At the ωB97M-V/SMD//B3LYP-D4 with no outer waters level, the neutral complex [Ti(C3H6NO2)(OH)3(H2O)] in water (distorted octahedral, singlet, ligand bound by 1 amine N and 1 carboxyl O; ligand, in any protonation state: β-alaninate) shows a Wiberg bond order from Ti to the ligand's carboxyl O of 0.50, a Wiberg bond order from Ti to the ligand's amine N of 0.34, a lowest Wiberg bond order from Ti to hydroxide of 0.92, a highest Wiberg bond order from Ti to hydroxide of 0.97 and a Wiberg bond order from Ti to water of 0.22.
According to ωB97M-V/SMD//B3LYP-D4 with no outer waters, the neutral complex [Ti(C5H8NO2)(OH)3(H2O)] in water (distorted octahedral, singlet, ligand bound by 1 amine N and 1 carboxyl O; ligand, in any protonation state: L-prolinate) has a Wiberg bond order from Ti to the ligand's carboxyl O of 0.49, a Wiberg bond order from Ti to the ligand's amine N of 0.34, a lowest Wiberg bond order from Ti to hydroxide of 0.93, a highest Wiberg bond order from Ti to hydroxide of 0.98 and a Wiberg bond order from Ti to water of 0.21.
According to ωB97M-V/SMD//B3LYP-D4 with no outer waters, [TiO(C3H4O4)(H2O)4]2+ in water (distorted octahedral, singlet, ligand bound by 1 carboxyl O, protonated at carboxyl O ×2; ligand, in any protonation state: malonate) has a Wiberg bond order from Ti to the ligand's carboxyl O of 0.16, a Wiberg bond order from Ti to oxo of 2.13, a lowest Wiberg bond order from Ti to water of 0.38 and a highest Wiberg bond order from Ti to water of 0.42.